trigonal ZrGeSi$_{2}$O$_{8}$ (P3), at p = 2 GPa by PBE0@PBE => computed min. direct gap 7.374 eV